Calculated properties

## tetragonal chromium(II) orthosilicate [#121]
r2SCAN+U results
formation energy: -2.31 eV/atom

## tetragonal Fe₄Co₄PtGa [#123]
DFT (r2SCAN) results
largest atomic moment: 3.20 μB
magnetisation: 0.00 T
size of the spin polarisation at Fermi level: 0.00 %
lead of parallel spins over the best other order: -4 meV per magnetic atom

## cubic LiAl₅S₈ [#216]
DFT (r2SCAN) results
formation energy: -1.30 eV/atom

## monoclinic Ba₂CaY₂C₃ [#11]
DFT (r2SCAN) results
density: 3.58 g/cm³
energy above competing phases: 56 meV/atom
cohesive energy: 4.90 eV/atom
states at Fermi level: 0.46 per eV per atom

## LiAsN2 [I-42d]
r2SCAN, harmonic results
lowest optical phonon at Γ (negative if imaginary) by r2SCAN: 297 cm⁻¹
highest phonon at Γ without the LO shift by r2SCAN: 850 cm⁻¹
lowest phonon among the waves that double the cell (negative if imaginary) by r2SCAN: 102 cm⁻¹
most imaginary phonon (negative, or 0 if there is none) by r2SCAN: 0 cm⁻¹
top of the phonon spectrum by r2SCAN: 909 cm⁻¹
mean phonon frequency by r2SCAN: 464 cm⁻¹

## orthorhombic SrBiCoSbO₆ [#61]
r2SCAN+U results
magnetic moment: 0.00 μB/atom

## NbMn4Ga2C3 [R-3m], double counting: fixed, bands: r2scan, kelvin: 600
r2SCAN+DMFT at 600 K with a fixed double counting, paramagnetic results
paramagnet's gap by DMFT: 0.0 eV
largest instantaneous local moment along one axis by DMFT: 2.37 μB

## tetragonal Ag₂Bi₂O₃ [#129]
r2SCAN+rVV10 results
magnetic moment: 0.00 μB/atom

## monoclinic Sr₃ZrSe₅ [#14]
DFT (r2SCAN) results
calculated least direct gap: 1.88 eV

## monoclinic Bi₂FeTe₅ [#10]
r2SCAN+rVV10 results
magnetic moment: 0.01 μB/atom

## tetragonal hafnium sesquioxide [#115]
hybrid DFT (HSE06) results
calculated band gap: 0.00 eV

## NiW2O7 [P-1]
r2SCAN+U+rVV10 results
formation energy: -2.03 eV/atom

## monoclinic Fe₄VSe₅ [#11]
r2SCAN+rVV10 results
remark: the magnetic order is undecided
largest atomic moment: 3.13 μB
magnetisation: 0.00 T
size of the spin polarisation at Fermi level: 0.00 %
lead of parallel spins over the best other order: -232 meV per magnetic atom

## hexagonal iron telluride [#194]
r2SCAN+rVV10 results
magnetic moment: 0.00 μB/atom

## orthorhombic Hf₂Ni₅N [#47]
DFT (r2SCAN) results
remark: the magnetic order is undecided
magnetic moment: 0.01 μB/atom

## cubic Li₄Si₃(BF₄)₄F₁₂ [#217]
hybrid DFT (HSE06) results
calculated least direct gap: 9.64 eV